First-principles data

- Mn3Ni2 in P4/mmm: r2SCAN ε2^inter(3 eV) 11, ε2^inter(5 eV) 7.7
- VBaOF4 in Pca21: HSE06 computed direct band gap 3.10 eV
- Pd2CoTe4 in C2/m: r2SCAN ⟨q_Bader⟩(Co) 0.34 e, ⟨q_Bader⟩(Pd) -0.15 e, ⟨q_Bader⟩(Te) -0.01 e
- ZnInP in R-3m: r2SCAN lightness in the CIE L*a*b* color space 79, a* coordinate in CIELAB color space 0.00, b* 3, chroma (C*ab) 3
- Bi5Rh2 in C2/c: r2SCAN+rVV10 4d-projected electron count per Rh site in the occupied bands 8.5, EF-referenced center of mass of the occupied Rh 4d partial DOS -2.42 eV, 6s-projected electron count per Bi site in the occupied bands 1.9, EF-referenced center of mass of the occupied Bi 6s partial DOS -11.02 eV, 6p-projected electron count per Bi site in the occupied bands 3.0, EF-referenced center of mass of the occupied Bi 6p partial DOS -3.30 eV
- RhLaCN in P4/nmm: r2SCAN spectral reflectance R(λ) at 450 nm 41 %, spectral reflectance R(λ) at 550 nm 34 %, spectral reflectance R(λ) at 633 nm 32 %, spectral reflectance R(λ) at 650 nm 33 %
- Zn8Co4Zr in I4/mmm: r2SCAN plasma frequency 3.50 eV, Fermi-surface rms average of vF 3.57 ×10⁵ m/s, bulk resistivity × electron mean free path 16.2 ×10⁻¹⁶ Ω m², lowest plasma frequency ωp 2.82 eV, ħω_p (max) 3.79 eV, figure of merit ρλ along the optimal transport axis 13.6 ×10⁻¹⁶ Ω m²
- IrFe in Cm: r2SCAN 3d-projected electron count per Fe site in the occupied bands 6.5, EF-referenced center of mass of the occupied Fe 3d partial DOS -3.45 eV, 5d-projected electron count per Ir site in the occupied bands 8.0, EF-referenced center of mass of the occupied Ir 5d partial DOS -3.69 eV
- PtLa6P2Se3 in C2/m: r2SCAN+rVV10 incompressibility 72 GPa
- C18H24CuN2O12 in P-1: r2SCAN+rVV10 shifted to the HSE06 gap long-wavelength limit of the optical refractive index n∞ 1.73, high-frequency dielectric constant 2.98, refractive index at 589 nm 1.78, long-wavelength birefringence 0.439, Δn(589 nm) 0.511, Abbe number Vd 19
- SnGa3Ba4 in Pmm2: r2SCAN tin electric field gradient (Vzz) -8.80 ×10²¹ V/m², Sn-site field-gradient asymmetry parameter 0.92
- Eu3Ga8 in Immm: r2SCAN spectral reflectance R(λ) at 450 nm 52 %, spectral reflectance R(λ) at 550 nm 54 %, spectral reflectance R(λ) at 633 nm 54 %, spectral reflectance R(λ) at 650 nm 54 %
- GaZn2Cu5 in I4/mmm: r2SCAN modulus of rigidity (G) 42.7 GPa, E 116 GPa, transverse contraction ratio 0.36, density 8.75 g/cm³, bulk modulus B 141 GPa, elastic anisotropy index Aᵁ 5.5
- Zr3MoRh2 in P4/mmm: r2SCAN ε2^inter(0.5 eV) 73, ε2^inter(0.75 eV) 59, ε2^inter(1 eV) 47, ε2^inter(1.25 eV) 37, ε2^inter(1.5 eV) 28, ε2^inter(2 eV) 24
- LaTeS in P4/nmm: r2SCAN+rVV10 volume-normalized absorption cross section of a small nanosphere in water (400–700 nm) 25 μm²/μm³, volume-normalized absorption cross section of a small nanosphere in water (700–1350 nm) 6.2 μm²/μm³
- Pt4Pd2La2P in I4/mmm: r2SCAN 5d-projected electron count per Pt site in the occupied bands 9.0, EF-referenced center of mass of the occupied Pt 5d partial DOS -3.60 eV, 3p-projected electron count per P site in the occupied bands 3.6, EF-referenced center of mass of the occupied P 3p partial DOS -5.72 eV